Calculated properties

Within PBEsol+DMFT, orthorhombic iron monoaluminide (FeAl) (space group Imma) is found to have a largest lasting moment of a d shell in the paramagnet of 1.188 μB, a largest instantaneous moment of a d shell of 2.005 μB and a mass enhancement of the quasiparticles of 3.188.

Within DFT-PBEsol, the trigonal Ga6SbAs5 (10-10) surface (space group P31m) (12.1 Å thick film) is found to have an electron affinity of 3.98 eV.

Within DFT (LDA), the rhombohedral PdCu2Sn4 (10-11) surface (space group R-3m) (7.3 Å thick film) is found to have a surface energy of 0.98 J/m2.

The Os_Fe defect in trigonal SrRuFeO6 (space group P312) (1 out of 6) was studied in DFT-PBEsol (remark: doubtful), where its substitution energy equals 0.43 eV.

Within MACE-MPA-0 (machine-learned potential), monoclinic Ta5Pt (space group C2/m) (remark: without LO-TO splitting) is found to have a highest zone-center phonon of 156 cm-1.

The Cd_Bi defect in monoclinic Bi2Se3O10 (space group C2/c) (1 out of 4) was studied in DFT-r2SCAN, where its theoretical widest gap near the Fermi level equals 3.489 eV and its theoretical gap between filled and empty levels equals 0.399 eV.

Within DFT-PBEsol, the (001) surface of PdGeBi (space group C2/m) (15.0 Å film) is found to have a density of states within about 0.2 eV of the Fermi level of 0.426 states/eV per atom.

Within DFT-PBEsol, a neutral O vacancy (site 6 of 7) in Rb2Ti6O13 (space group C2/m) (42-atom cell, from the pure elements) is found to have a formation energy of 5.40 eV.

monoclinic ordered MgSe0.4S0.4Te0.2 (space group Cm) was studied in DFT-HSE06, where its theoretical band gap equals 2.55 eV.

Within rVV10, the Si_Sb defect in cubic U3Pd3Sb4 (space group I-43d) (1 out of 16) is found to have a theoretical gap between filled and empty levels of 0.000 eV.

Within DFT-PBEsol, triclinic Ru4Al7Sb (space group P-1) (near configuration) (remark: doubtful: the cells may differ in a second way, such as a distortion that only some of them made, so their differences needn't come from the stated change) is found to have an interaction energy of the pair (negative for attraction) of -0.274 eV.

The neutral V_F defect (site 3 of 3) in a sheet of Sn2HfF8 (33-atom simulation cell) was studied in DFT-HSE06 (remark: doubtful), where its ionization potential equals 4.72 eV.

Within DFT-HSE06, the Ba_Cs defect (6-fold site) in monoclinic Cs3IrF6 (space group C2/m) (1 out of 9) (remark: doubtful: a hybrid seldom loses a moment, so this one has probably kept a false state from its start) is found to have a theoretical widest gap near the Fermi level of 2.095 eV, a theoretical gap between filled and empty levels of 0.000 eV, a net spin moment of the cell of 0.000 μB and a largest spin moment on one atom of 0.000 μB.

Sc3FeGa3Sn2 (space group P-62m) was studied in DFT-HSE06, where its theoretical band gap equals 0.00 eV.

Within DFT-PBEsol, the Nb_Cr defect in hexagonal chromium dinitride (CrN2) (space group P63/mmc) (1 out of 18) is found to have a substitution energy of 0.65 eV.

A slab cut parallel to the (0001) plane of Pt2In3 (about 11 Å thick, with tin in place of the outermost indium) was studied in WC, where its density of states within about 0.2 eV of the Fermi level equals 0.503 states/eV per atom.

monoclinic Ba2Mg3Si4 (space group C2/m) was studied in DFT-r2SCAN, where its lattice constant a equals 12.08 Å, its lattice constant b equals 4.630 Å, its lattice constant c equals 15.68 Å and its β of the conventional cell equals 94.95 °.

Within DFT-PBEsol, hcp cobalt is found to have a lattice constant a of 2.452 Å, a lattice constant c of 3.961 Å, a density of 9.489 g/cm³, a mean distance to the nearest neighbour of 2.435 Å and a shortest distance between two atoms of 2.435 Å. In the lab, it shows a = 2.51, c = 4.07 Å (hcp) and a density of 8.9 g/cm³ (α, hcp, 293 K).

Within DFT-HSE06, the monoclinic K2CdSnS4 (100) surface (space group C2) (17.7 Å thick film) is found to have an electron affinity of 3.50 eV.

Within DFT (LDA), the (11-20) surface of Ti4C3Bi (space group R-3m) (6.3 Å film) is found to have a density of states within about 0.2 eV of the Fermi level of 0.694 states/eV per atom.

monoclinic HfZr2STe5 (space group Cm) was studied in r2SCAN+D3(BJ), where its formation energy equals -1.17 eV/atom.

Within DFT-PBEsol, the trigonal ordered Ba0.5Ca0.5ZnSn (11-20) surface (space group P-3m1) (9.3 Å thick film) is found to have a theoretical band gap of 0.00 eV.

Within DFT-HSE06, the tetragonal ordered MgZr0.5Ti0.5 (110) surface (space group P4mm) (4.2 Å thick film) is found to have a work function of 3.36 eV.

Within DFT-HSE06, the trigonal Ag4CuIn (11-20) surface (space group P3m1) (4.4 Å thick film) (remark: doubtful) is found to have a density of states within about 0.2 eV of the Fermi level of 0.259 states/eV per atom.

Within r2SCAN-L, the monoclinic K2CdCl4 (100) surface (space group C2/m) (17.2 Å thick film) (remark: doubtful: it includes the strain energy of another functional's geometry) is found to have a surface energy of 0.22 J/m2.

The Pb_Ga defect in tetragonal Zr5Co2Ga (space group I4/mcm) (1 out of 4) was studied in DFT-r2SCAN, where its lattice constant a equals 7.200 Å, its lattice constant c equals 11.82 Å, its mean distance from the doped site to its 10 nearest neighbours equals 3.087 Å and its change in volume per atom equals 1.934 %.

Zn substituting for Ru (site 2 of 2) in 9R-BaRuO3 (space group R-3m) (1 in 6) was studied in optPBE-vdW (remark: doubtful: it includes the strain energy of another functional's geometry), where its substitution energy equals -0.07 eV.

Within DFT (LDA), the Zr_Ca defect in monoclinic monocalcium aluminate (CaAl2O4) (space group P21/m) (1 out of 4) is found to have a net spin moment of the cell of 1.999 μB and a largest spin moment on one atom of 1.246 μB.

Within DFT-PBEsol, a (001) film of VPt3 (about 9 Å thick ({0001} on the underlying hexagonal axes), with Rh for the outermost Pt) is found to have a work function of 5.20 eV.

Within DFT-PBEsol, the orthorhombic MoPt6Ni5 (001) surface (space group Immm) (11.4 Å thick film) is found to have a surface energy of 2.35 J/m2.

A slab cut parallel to the (100) plane of MnCo4Ni4 (thickness t ≈ 11 Å (ordered-cell indices), Fe substitution at the outermost Ni sites) was studied in DFT-r2SCAN, where its density of states within about 0.2 eV of the Fermi level equals 0.810 states/eV per atom, its spin polarisation near the Fermi level equals -72.60 % and its largest spin moment on one atom equals 3.554 μB.

Within BEEF-vdW, the orthorhombic Ru2CuAl3 (010) surface (space group Cmmm) (18.7 Å thick film) is found to have a theoretical band gap of 0.00 eV.